{"compound": "gaseous ZrCl(NH2)", "system": "name: amidochlorozirconium", "method": "CCSD(T)//ωB97X-D3(BJ)", "remark": "not checked against measurements", "anion vertical electron detachment energy (VEDE) [eV]": 1.16}
{"compound": "gaseous InMe2(dmae)", "system": "name: (2-dimethylaminoethoxo)dimethylindium", "method": "B2GP-PLYP-D3(BJ)//ωB97X-D3(BJ)", "remark": "not checked against measurements; the ion is at best metastable", "vertical detachment energy (VDE) of the structurally rearranged anion [eV]": 1.51}
{"compound": "gaseous N2H", "system": "name: diazenyl radical", "method": "PBE0-D3(BJ)//ωB97X-D3(BJ)", "remark": "not checked against measurements", "E(neutral) − E(anion) at the optimised anion geometry (weakly bound fragments) [eV]": 0.64}
{"compound": "gaseous ReI5", "system": "name: rhenium pentaiodide", "method": "r²SCAN-D4//ωB97X-D3(BJ)", "remark": "not checked against measurements; includes a large, rough spin-orbit shift; probably a little low, as the bonds to iodine come out too short", "anion vertical electron detachment energy (VEDE) [eV]": 3.69}